Relaxed structures from a DFT study of atomic I adsorbed on Si-terminated PtSi(011) (axes b < a < c) precovered with 4.4 PF3 per nm²

They can include metastable forms and reference structures, such as a clean host or a free molecule. Learned potentials proposed many of the starting structures, and made any amorphous part.

A slab (F21IP7Pt48Si48), relaxed in rev-vdW-DF2 with the first 48 atoms held:
125
Lattice="13.2958 0 0 -5.9615 11.8844 0 0 0 25" pbc="T T F"
Si 6.135 1.099 6
Si 12.101 1.52 6
Si 1.321 4.07 6
Si 7.286 4.491 6
Si -3.494 7.041 6
Si 2.472 7.462 6
Si 4.988 10.012 6
Si -2.342 10.433 6
Pt 3.877 0.831 6.859
Pt 8.06 2.352 6.859
Pt -0.938 3.802 6.859
Pt 3.245 5.323 6.859
Pt 7.544 6.773 6.859
Pt -1.569 8.294 6.859
Pt 2.729 9.744 6.859
Pt 6.912 11.265 6.859
Pt 10.164 0.376 7.21
Pt 1.167 1.826 7.21
Pt 5.35 3.347 7.21
Pt 9.648 4.797 7.21
Pt 0.535 6.318 7.21
Pt 4.834 7.768 7.21
Pt -4.279 9.289 7.21
Pt 0.019 10.739 7.21
Si 7.906 0.108 8.069
Si 10.422 2.658 8.069
Si 3.091 3.079 8.069
Si 5.607 5.629 8.069
Si -1.723 6.051 8.069
Si 0.793 8.601 8.069
Si 6.758 9.022 8.069
Si -4.021 11.572 8.069
Si 4.608 0.151 9.099
Si 7.124 2.701 9.099
Si -0.206 3.122 9.099
Si 2.31 5.672 9.099
Si 8.275 6.093 9.099
Si -2.505 8.643 9.099
Si 3.461 9.065 9.099
Si 5.977 11.615 9.099
Pt 0.567 0.984 9.958
Pt 4.866 2.433 9.958
Pt 9.049 3.955 9.958
Pt 0.051 5.405 9.958
Pt 4.234 6.926 9.958
Pt 8.533 8.376 9.958
Pt -0.58 9.897 9.958
Pt 3.719 11.347 9.958
Pt 6.358 4.927 10.24
Pt -2.7 6.425 10.247
Pt 6.946 0.482 10.322
Pt 11.137 1.967 10.288
Pt 2.143 3.435 10.251
Pt 1.561 7.909 10.301
Pt 5.803 9.382 10.273
Pt -3.27 10.865 10.268
Si -1.938 4.279 11.046
Si -0.691 7.579 11.035
Si 2.883 1.293 11.099
Si 4.11 4.616 11.1
Si 6.503 7.228 11.079
Si 1.728 10.207 11.079
Si 7.787 10.558 11.101
Si 8.875 1.697 11.257
Si -0.448 1.194 12.237
Si 4.424 10.518 12.245
Si 5.586 1.585 12.273
Si 8.031 4.148 12.316
Si 3.196 7.142 12.258
Si 9.206 7.599 12.277
Si -1.577 10.069 12.281
Si 0.664 4.733 12.386
Pt 5.699 3.916 12.945
Pt 9.99 5.401 12.914
Pt 10.486 0.941 13.044
Pt 1.551 2.454 12.981
Pt -1.239 3.331 13.093
Pt 5.198 8.353 13.099
Pt -3.898 9.867 13.068
Pt 0.429 11.289 13.072
Pt 3.637 0.387 13.19
Pt 2.971 4.916 13.175
Pt 7.202 6.362 13.155
Pt -1.687 7.735 13.162
Pt 2.442 9.238 13.176
Pt 6.695 10.834 13.24
Pt 7.868 1.978 13.693
Si 1.341 0.197 13.958
Si 0.191 8.955 13.985
Si 2.723 11.535 13.983
Si 3.781 2.706 14.081
Si 4.942 6.094 14.137
Si 7.48 8.66 14.092
Pt 0.818 6.593 14.192
Si 9.959 3.269 14.256
Si -1.314 5.456 14.354
P 7.117 2.245 15.806
P -0.745 9.573 16.034
P 1.098 0.892 16.141
P 3.794 11.192 16.072
P 10.66 4.555 16.188
P 1.62 6.369 16.245
F 4.657 9.905 16.23
F -1.75 10.761 16.182
F 5.971 1.295 16.322
F 6.558 3.607 16.35
F 0.195 2.131 16.416
I 8.074 8.234 16.473
F 10.715 0.385 16.677
F 9.166 4.848 16.707
F 2.933 7.141 16.682
F 2.001 4.933 16.771
F -1.53 8.463 16.794
F 2.384 1.299 16.931
F 8.158 1.959 16.961
F 11.109 3.338 17.12
F 0.3 9.979 17.128
F -5.495 11.754 17.14
F -2.04 5.659 17.23
F 2.82 10.998 17.284
F 0.725 6.806 17.47
P 5.519 6.049 18.042
F 4.452 5.087 18.745
F 5.127 7.385 18.822
F 6.772 5.644 18.939

A slab (F21IP7Pt48Si48), relaxed in rev-vdW-DF2 with the first 48 atoms held:
125
Lattice="13.2958 0 0 -5.9615 11.8844 0 0 0 25" pbc="T T F"
Si 6.135 1.099 6
Si 12.101 1.52 6
Si 1.321 4.07 6
Si 7.286 4.491 6
Si -3.494 7.041 6
Si 2.472 7.462 6
Si 4.988 10.012 6
Si -2.342 10.433 6
Pt 3.877 0.831 6.859
Pt 8.06 2.352 6.859
Pt -0.938 3.802 6.859
Pt 3.245 5.323 6.859
Pt 7.544 6.773 6.859
Pt -1.569 8.294 6.859
Pt 2.729 9.744 6.859
Pt 6.912 11.265 6.859
Pt 10.164 0.376 7.21
Pt 1.167 1.826 7.21
Pt 5.35 3.347 7.21
Pt 9.648 4.797 7.21
Pt 0.535 6.318 7.21
Pt 4.834 7.768 7.21
Pt -4.279 9.289 7.21
Pt 0.019 10.739 7.21
Si 7.906 0.108 8.069
Si 10.422 2.658 8.069
Si 3.091 3.079 8.069
Si 5.607 5.629 8.069
Si -1.723 6.051 8.069
Si 0.793 8.601 8.069
Si 6.758 9.022 8.069
Si -4.021 11.572 8.069
Si 4.608 0.151 9.099
Si 7.124 2.701 9.099
Si -0.206 3.122 9.099
Si 2.31 5.672 9.099
Si 8.275 6.093 9.099
Si -2.505 8.643 9.099
Si 3.461 9.065 9.099
Si 5.977 11.615 9.099
Pt 0.567 0.984 9.958
Pt 4.866 2.433 9.958
Pt 9.049 3.955 9.958
Pt 0.051 5.405 9.958
Pt 4.234 6.926 9.958
Pt 8.533 8.376 9.958
Pt -0.58 9.897 9.958
Pt 3.719 11.347 9.958
Pt 11.177 1.942 10.25
Pt 6.956 0.496 10.251
Pt 2.147 3.469 10.286
Pt 6.331 4.936 10.265
Pt -2.66 6.424 10.296
Pt 1.525 7.903 10.257
Pt 5.814 9.427 10.289
Pt -3.302 10.867 10.28
Si 6.561 7.251 11.029
Si 1.733 10.209 11.034
Si 2.872 1.299 11.06
Si 8.957 1.618 11.116
Si -1.907 4.253 11.077
Si -0.714 7.608 11.245
Si 4.104 4.618 11.263
Si 7.767 10.561 11.284
Si 5.564 1.669 12.237
Si 8.066 4.114 12.244
Si 0.83 4.566 12.249
Si -0.395 1.158 12.298
Si 3.291 7.085 12.296
Si 9.289 7.554 12.262
Si -1.593 10.066 12.291
Si 4.438 10.525 12.265
Pt 5.304 8.356 12.928
Pt 0.395 11.336 12.883
Pt 10.584 0.891 13.035
Pt 1.62 2.383 12.99
Pt 10.124 5.363 12.997
Pt 7.364 6.27 13.031
Pt 0.924 6.863 12.988
Pt 2.502 9.259 13.048
Pt 3.637 0.379 13.108
Pt 5.729 3.932 13.067
Pt -3.914 9.811 13.083
Pt 7.881 1.861 13.24
Pt -1.14 3.328 13.162
Pt 3.121 4.927 13.62
Pt -1.681 7.9 13.597
Pt 6.803 10.871 13.66
Si 9.864 3.097 13.947
Si -0.868 5.554 14.099
Si 1.524 0.229 14.24
Si 3.967 2.592 14.2
Si 5.248 6.236 14.22
Si 7.418 8.447 14.207
Si 0.401 9.246 14.217
Si 2.467 11.49 14.188
P 2.419 5.168 15.767
P -2.282 8.008 15.785
P 5.98 11.159 15.753
F 4.571 10.562 16.08
P 9.794 3.439 16.231
P 6.275 7.226 16.233
P 1.416 10.375 16.241
F 11.727 0.722 16.331
F 1.231 4.294 16.303
F 1.943 6.569 16.278
F -3.493 7.128 16.259
F 5.438 0.683 16.39
F -2.682 9.369 16.444
F 6.646 2.749 16.481
I 1.855 0.773 16.675
F 2.375 9.21 16.719
F 8.831 4.516 16.797
F -1.229 7.519 16.845
F 11.133 3.874 16.904
F 3.462 4.864 16.904
F 4.993 7.857 16.939
P 5.254 2.147 17.006
F 6.364 5.797 16.963
F 6.742 10.527 16.969
F 9.416 2.202 17.09
F 0.173 10.058 17.212
F 1.978 11.506 17.244
F 7.32 7.86 17.291
F 5.758 1.784 18.481

A slab (F21IP7Pt48Si48), relaxed in rev-vdW-DF2 with the first 48 atoms held:
125
Lattice="13.2958 0 0 -5.9615 11.8844 0 0 0 25" pbc="T T F"
Si 6.135 1.099 6
Si 12.101 1.52 6
Si 1.321 4.07 6
Si 7.286 4.491 6
Si -3.494 7.041 6
Si 2.472 7.462 6
Si 4.988 10.012 6
Si -2.342 10.433 6
Pt 3.877 0.831 6.859
Pt 8.06 2.352 6.859
Pt -0.938 3.802 6.859
Pt 3.245 5.323 6.859
Pt 7.544 6.773 6.859
Pt -1.569 8.294 6.859
Pt 2.729 9.744 6.859
Pt 6.912 11.265 6.859
Pt 10.164 0.376 7.21
Pt 1.167 1.826 7.21
Pt 5.35 3.347 7.21
Pt 9.648 4.797 7.21
Pt 0.535 6.318 7.21
Pt 4.834 7.768 7.21
Pt -4.279 9.289 7.21
Pt 0.019 10.739 7.21
Si 7.906 0.108 8.069
Si 10.422 2.658 8.069
Si 3.091 3.079 8.069
Si 5.607 5.629 8.069
Si -1.723 6.051 8.069
Si 0.793 8.601 8.069
Si 6.758 9.022 8.069
Si -4.021 11.572 8.069
Si 4.608 0.151 9.099
Si 7.124 2.701 9.099
Si -0.206 3.122 9.099
Si 2.31 5.672 9.099
Si 8.275 6.093 9.099
Si -2.505 8.643 9.099
Si 3.461 9.065 9.099
Si 5.977 11.615 9.099
Pt 0.567 0.984 9.958
Pt 4.866 2.433 9.958
Pt 9.049 3.955 9.958
Pt 0.051 5.405 9.958
Pt 4.234 6.926 9.958
Pt 8.533 8.376 9.958
Pt -0.58 9.897 9.958
Pt 3.719 11.347 9.958
Pt 6.358 4.926 10.24
Pt -2.7 6.425 10.247
Pt 6.946 0.482 10.322
Pt 11.137 1.967 10.288
Pt 2.142 3.435 10.252
Pt 1.561 7.909 10.301
Pt 5.803 9.382 10.273
Pt -3.27 10.865 10.268
Si -1.938 4.278 11.046
Si -0.691 7.579 11.035
Si 2.883 1.293 11.099
Si 4.11 4.616 11.1
Si 6.503 7.228 11.079
Si 1.728 10.207 11.078
Si 7.787 10.558 11.1
Si 8.875 1.697 11.257
Si -0.448 1.194 12.237
Si 4.424 10.517 12.245
Si 5.586 1.584 12.273
Si 8.03 4.147 12.316
Si 3.195 7.141 12.257
Si 9.206 7.598 12.276
Si -1.577 10.068 12.281
Si 0.663 4.732 12.386
Pt 5.699 3.915 12.945
Pt 9.989 5.4 12.914
Pt 10.486 0.94 13.044
Pt 1.551 2.453 12.982
Pt -1.239 3.33 13.092
Pt 5.198 8.352 13.099
Pt -3.898 9.867 13.066
Pt 0.429 11.287 13.071
Pt 3.637 0.386 13.19
Pt 2.971 4.915 13.175
Pt 7.201 6.361 13.155
Pt -1.687 7.733 13.162
Pt 2.442 9.237 13.176
Pt 6.695 10.833 13.24
Pt 7.867 1.976 13.692
Si 1.341 0.196 13.957
Si 0.19 8.954 13.985
Si 2.723 11.533 13.983
Si 3.781 2.705 14.081
Si 4.942 6.093 14.137
Si 7.48 8.659 14.091
Pt 0.817 6.591 14.192
Si 9.958 3.268 14.256
Si -1.316 5.454 14.355
P 7.115 2.241 15.804
P -0.746 9.572 16.034
P 1.092 0.887 16.14
P 3.794 11.188 16.071
P 10.656 4.554 16.188
P 1.618 6.364 16.245
F 4.659 9.902 16.229
F -1.753 10.758 16.181
F 5.97 1.289 16.319
F 6.554 3.602 16.348
F 0.179 2.118 16.415
I 8.082 8.232 16.47
F 10.716 0.381 16.678
F 9.161 4.844 16.704
F 2.93 7.136 16.684
F 1.997 4.927 16.769
F -1.528 8.46 16.794
F 2.375 1.303 16.931
F 8.155 1.955 16.96
F 11.105 3.338 17.121
F 0.299 9.979 17.127
F -5.492 11.743 17.138
F -2.047 5.66 17.229
F 2.821 10.992 17.283
F 0.721 6.8 17.47
P 5.529 6.044 18.018
F 4.463 5.074 18.711
F 5.135 7.373 18.809
F 6.782 5.632 18.914

A slab (F21IP7Pt48Si48), relaxed in rev-vdW-DF2 with the first 48 atoms held:
125
Lattice="13.2958 0 0 -5.9615 11.8844 0 0 0 25" pbc="T T F"
Si 6.135 1.099 6
Si 12.101 1.52 6
Si 1.321 4.07 6
Si 7.286 4.491 6
Si -3.494 7.041 6
Si 2.472 7.462 6
Si 4.988 10.012 6
Si -2.342 10.433 6
Pt 3.877 0.831 6.859
Pt 8.06 2.352 6.859
Pt -0.938 3.802 6.859
Pt 3.245 5.323 6.859
Pt 7.544 6.773 6.859
Pt -1.569 8.294 6.859
Pt 2.729 9.744 6.859
Pt 6.912 11.265 6.859
Pt 10.164 0.376 7.21
Pt 1.167 1.826 7.21
Pt 5.35 3.347 7.21
Pt 9.648 4.797 7.21
Pt 0.535 6.318 7.21
Pt 4.834 7.768 7.21
Pt -4.279 9.289 7.21
Pt 0.019 10.739 7.21
Si 7.906 0.108 8.069
Si 10.422 2.658 8.069
Si 3.091 3.079 8.069
Si 5.607 5.629 8.069
Si -1.723 6.051 8.069
Si 0.793 8.601 8.069
Si 6.758 9.022 8.069
Si -4.021 11.572 8.069
Si 4.608 0.151 9.099
Si 7.124 2.701 9.099
Si -0.206 3.122 9.099
Si 2.31 5.672 9.099
Si 8.275 6.093 9.099
Si -2.505 8.643 9.099
Si 3.461 9.065 9.099
Si 5.977 11.615 9.099
Pt 0.567 0.984 9.958
Pt 4.866 2.433 9.958
Pt 9.049 3.955 9.958
Pt 0.051 5.405 9.958
Pt 4.234 6.926 9.958
Pt 8.533 8.376 9.958
Pt -0.58 9.897 9.958
Pt 3.719 11.347 9.958
Pt 2.133 3.458 10.22
Pt 6.958 0.488 10.264
Pt 11.155 1.958 10.269
Pt 6.351 4.914 10.26
Pt -2.693 6.433 10.26
Pt 1.556 7.892 10.282
Pt 5.817 9.394 10.322
Pt -3.3 10.875 10.287
Si 2.873 1.304 11.044
Si -1.941 4.274 11.012
Si 4.111 4.601 11.103
Si 6.541 7.225 11.078
Si -0.679 7.578 11.064
Si 1.728 10.204 11.102
Si 8.904 1.659 11.235
Si 7.748 10.6 11.268
Si 4.412 10.474 12.223
Si -0.412 1.133 12.284
Si 5.587 1.607 12.281
Si 8.016 4.13 12.302
Si 3.098 7.12 12.258
Si 9.247 7.585 12.251
Si -1.556 10.04 12.276
Si 0.666 4.738 12.384
Pt 1.536 2.452 12.875
Pt 10.007 5.37 12.917
Pt 10.517 0.864 12.993
Pt -1.233 3.302 13.024
Pt 5.189 8.335 13.017
Pt 0.462 11.298 12.97
Pt 3.649 0.338 13.059
Pt 5.72 3.887 13.072
Pt -3.918 9.86 13.051
Pt 2.997 4.888 13.199
Pt 7.272 6.336 13.188
Pt -1.672 7.759 13.179
Pt 2.392 9.197 13.19
Pt 7.919 1.91 13.601
Pt 6.773 10.934 13.701
Si 4.972 6.087 13.998
Si 7.51 8.608 14.011
Si 3.655 2.608 14.111
Pt 0.813 6.637 14.081
Si 2.748 11.434 14.084
Si 9.967 3.24 14.182
Si 0.17 9.03 14.156
Si 1.567 0.381 14.263
Si -1.296 5.434 14.334
P 7.248 1.976 15.767
P 6.018 11.293 15.796
F -3.33 7.63 16.035
P 8.786 8.645 16.01
F 5.821 1.454 16.148
P 2.585 1.685 16.175
P 10.956 4.153 16.173
P 1.333 6.374 16.225
F 11.596 0.843 16.287
P 5.434 6.234 16.251
F 4.764 10.498 16.306
F 7.201 3.352 16.517
F -3.81 9.946 16.507
I -0.317 9.858 16.451
F 1.83 4.954 16.678
F 8.075 1.158 16.82
F -0.957 3.639 16.778
F 6.885 5.931 16.756
F 3.237 0.437 16.914
F 2.46 7.241 16.919
F 5.232 7.632 16.922
F 1.219 1.866 16.987
F 6.988 10.919 16.985
F 3.349 2.756 17.122
F 10.104 3.139 17.13
F -2.7 5.387 17.12
F 4.636 5.299 17.207
F 0.206 6.546 17.31
F 8.082 8.249 17.359

A slab (F21IP7Pt48Si48), relaxed in rev-vdW-DF2 with the first 48 atoms held:
125
Lattice="13.2958 0 0 -5.9615 11.8844 0 0 0 25" pbc="T T F"
Si 6.135 1.099 6
Si 12.101 1.52 6
Si 1.321 4.07 6
Si 7.286 4.491 6
Si -3.494 7.041 6
Si 2.472 7.462 6
Si 4.988 10.012 6
Si -2.342 10.433 6
Pt 3.877 0.831 6.859
Pt 8.06 2.352 6.859
Pt -0.938 3.802 6.859
Pt 3.245 5.323 6.859
Pt 7.544 6.773 6.859
Pt -1.569 8.294 6.859
Pt 2.729 9.744 6.859
Pt 6.912 11.265 6.859
Pt 10.164 0.376 7.21
Pt 1.167 1.826 7.21
Pt 5.35 3.347 7.21
Pt 9.648 4.797 7.21
Pt 0.535 6.318 7.21
Pt 4.834 7.768 7.21
Pt -4.279 9.289 7.21
Pt 0.019 10.739 7.21
Si 7.906 0.108 8.069
Si 10.422 2.658 8.069
Si 3.091 3.079 8.069
Si 5.607 5.629 8.069
Si -1.723 6.051 8.069
Si 0.793 8.601 8.069
Si 6.758 9.022 8.069
Si -4.021 11.572 8.069
Si 4.608 0.151 9.099
Si 7.124 2.701 9.099
Si -0.206 3.122 9.099
Si 2.31 5.672 9.099
Si 8.275 6.093 9.099
Si -2.505 8.643 9.099
Si 3.461 9.065 9.099
Si 5.977 11.615 9.099
Pt 0.567 0.984 9.958
Pt 4.866 2.433 9.958
Pt 9.049 3.955 9.958
Pt 0.051 5.405 9.958
Pt 4.234 6.926 9.958
Pt 8.533 8.376 9.958
Pt -0.58 9.897 9.958
Pt 3.719 11.347 9.958
Pt 2.124 3.462 10.244
Pt -2.686 6.432 10.249
Pt 6.956 0.459 10.262
Pt 11.161 1.945 10.268
Pt 6.374 4.917 10.296
Pt 1.549 7.88 10.289
Pt 5.799 9.395 10.313
Pt -3.302 10.875 10.282
Si 2.882 1.3 11.033
Si -1.965 4.271 11.016
Si 8.914 1.66 11.131
Si 4.128 4.605 11.057
Si 6.525 7.232 11.057
Si -0.685 7.567 11.085
Si 1.734 10.196 11.076
Si 7.746 10.584 11.262
Si 9.177 7.565 12.24
Si -1.603 10.085 12.245
Si -0.424 1.112 12.311
Si 7.924 4.154 12.257
Si 0.701 4.612 12.274
Si 3.205 7.126 12.284
Si 4.479 10.503 12.277
Si 5.509 1.778 12.399
Pt 1.54 2.406 12.88
Pt 9.977 5.368 12.908
Pt 10.51 0.928 13.033
Pt -1.244 3.306 13.012
Pt 0.376 11.336 13.038
Pt 3.608 0.364 13.086
Pt 7.19 6.273 13.128
Pt 5.244 8.336 13.098
Pt -3.948 9.844 13.063
Pt 7.776 1.979 13.234
Pt 3.084 4.806 13.165
Pt 0.89 6.84 13.164
Pt -1.81 7.796 13.162
Pt 2.478 9.322 13.199
Pt 6.764 10.866 13.689
Si 0.169 9.057 13.942
Si 4.932 6.072 14.018
Si 2.642 11.648 13.951
Si -1.164 5.551 14.122
Si 7.553 8.539 14.091
Si 9.884 3.241 14.176
Pt 5.604 3.737 14.202
Si 1.515 0.303 14.258
Si 3.528 2.514 14.306
P 6.149 11.114 15.841
P 3.893 6.735 16.096
F 2.844 7.897 16.087
P -0.674 9.014 16.11
P 2.248 1.644 16.161
P -2.129 4.308 16.191
P 2.275 11.797 16.234
F 11.323 0.503 16.324
P 6.281 3.659 16.305
I 8.16 7.891 16.415
F 5.181 10.021 16.434
F -1.736 10.076 16.518
F -1.354 7.695 16.584
F 0.742 11.743 16.55
F 0.772 2.02 16.663
F 7.786 3.907 16.697
F 3.054 5.637 16.821
F 10.296 5.416 16.923
F 8.657 1.221 16.964
F -0.74 4.546 16.975
F 7.235 11.107 16.973
F 2.671 0.441 17.12
F 6.029 2.348 17.14
F 2.899 2.752 17.174
F 10.786 3.086 17.17
F 4.796 7.245 17.263
F 0.352 9.165 17.288
F 2.757 10.745 17.294
F 5.645 4.666 17.352

A slab (F21P7Pt48Si48), relaxed in rev-vdW-DF2 with the first 48 atoms held:
124
Lattice="13.2958 0 0 -5.9615 11.8844 0 0 0 25" pbc="T T F"
Si 6.135 1.099 6
Si 12.101 1.52 6
Si 1.321 4.07 6
Si 7.286 4.491 6
Si -3.494 7.041 6
Si 2.472 7.462 6
Si 4.988 10.012 6
Si -2.342 10.433 6
Pt 3.877 0.831 6.859
Pt 8.06 2.352 6.859
Pt -0.938 3.802 6.859
Pt 3.245 5.323 6.859
Pt 7.544 6.773 6.859
Pt -1.569 8.294 6.859
Pt 2.729 9.744 6.859
Pt 6.912 11.265 6.859
Pt 10.164 0.376 7.21
Pt 1.167 1.826 7.21
Pt 5.35 3.347 7.21
Pt 9.648 4.797 7.21
Pt 0.535 6.318 7.21
Pt 4.834 7.768 7.21
Pt -4.279 9.289 7.21
Pt 0.019 10.739 7.21
Si 7.906 0.108 8.069
Si 10.422 2.658 8.069
Si 3.091 3.079 8.069
Si 5.607 5.629 8.069
Si -1.723 6.051 8.069
Si 0.793 8.601 8.069
Si 6.758 9.022 8.069
Si -4.021 11.572 8.069
Si 4.608 0.151 9.099
Si 7.124 2.701 9.099
Si -0.206 3.122 9.099
Si 2.31 5.672 9.099
Si 8.275 6.093 9.099
Si -2.505 8.643 9.099
Si 3.461 9.065 9.099
Si 5.977 11.615 9.099
Pt 0.567 0.984 9.958
Pt 4.866 2.433 9.958
Pt 9.049 3.955 9.958
Pt 0.051 5.405 9.958
Pt 4.234 6.926 9.958
Pt 8.533 8.376 9.958
Pt -0.58 9.897 9.958
Pt 3.719 11.347 9.958
Pt 6.96 0.494 10.244
Pt 11.182 1.937 10.247
Pt 2.147 3.492 10.288
Pt 6.32 4.928 10.294
Pt -2.658 6.421 10.299
Pt 1.527 7.901 10.255
Pt 5.817 9.434 10.289
Pt -3.3 10.87 10.288
Si 2.87 1.313 11.007
Si 6.556 7.251 11.026
Si 1.744 10.202 11.035
Si 8.96 1.619 11.101
Si -1.91 4.25 11.075
Si 4.106 4.617 11.308
Si -0.709 7.597 11.252
Si 7.77 10.565 11.301
Si 5.551 1.641 12.249
Si 8.027 4.099 12.249
Si 0.814 4.583 12.24
Si 9.271 7.526 12.249
Si -0.381 1.152 12.308
Si 3.298 7.073 12.303
Si -1.575 10.014 12.29
Si 4.453 10.526 12.269
Pt 1.62 2.421 12.941
Pt 5.308 8.362 12.921
Pt 0.411 11.308 12.858
Pt 3.619 0.316 12.999
Pt 10.589 0.889 13.031
Pt 10.1 5.35 12.984
Pt 7.327 6.253 13.034
Pt 0.926 6.858 12.988
Pt 2.519 9.254 13.06
Pt -3.926 9.767 13.073
Pt 7.876 1.836 13.221
Pt -1.15 3.332 13.158
Pt 5.697 3.859 13.155
Pt -1.688 7.88 13.624
Pt 3.141 4.96 13.686
Pt 6.834 10.911 13.686
Si 9.853 3.088 13.913
Si -0.867 5.54 14.126
Si 3.788 2.513 14.166
Si 7.422 8.47 14.17
Si 0.413 9.228 14.215
Si 2.495 11.479 14.186
Si 1.612 0.313 14.291
Si 5.257 6.251 14.268
P 2.463 5.33 15.821
P -2.378 7.948 15.785
P 6.189 11.416 15.793
F 12.083 1.052 16.194
P 2.812 1.399 16.216
P 9.538 3.378 16.161
F 1.883 6.729 16.231
F 9.737 6.992 16.198
P 6.271 7.41 16.21
P 1.252 10.544 16.169
F 1.349 4.41 16.442
F -2.896 9.272 16.432
F 4.795 10.96 16.35
F 8.23 4.089 16.602
F 3.701 0.162 16.652
F 4.96 8.076 16.826
F 3.544 5.21 16.947
F -1.345 7.518 16.886
F 2.293 9.64 16.947
F 7.391 0.036 16.992
F 9.467 2.075 17.006
F 10.606 4.191 16.954
F 7.09 10.917 16.971
F 6.408 6.062 17.063
F -0.043 10.159 17.056
F 3.555 2.466 17.181
F 7.266 8.188 17.225
F 1.592 1.276 17.254
